{"compound": "α-PbO2-type polymorph of TiO2 with 3 substitutional Ce (Ti site) per 8 TiO2 units", "system": "one SQS supercell relaxed to zero stress, P1 symmetry", "method": "r2SCAN+rVV10", "remark": "not checked against measurements; the α-PbO2-type cell is partly reconstructed; the α-PbO2-type cell's phonons weren't tested", "mean distance between cerium and its coordinating neighbours [Å]": 2.246, "CN_eff(Ce)": 5.9, "mean distance between titanium and its coordinating neighbours [Å]": 1.908, "CN_eff(Ti)": 4.7}
{"compound": "brookite TiO2 with 4 Ce for Ti in 8 formula units", "system": "one quasi-random cell, stress-free, space group P1", "method": "r2SCAN+rVV10", "remark": "not checked against measurements; the brookite cell is partly reconstructed; the brookite cell's phonons weren't tested", "mean distance between cerium and its coordinating neighbours [Å]": 2.251, "CN_eff(Ce)": 6, "mean distance between titanium and its coordinating neighbours [Å]": 1.932, "CN_eff(Ti)": 5.2}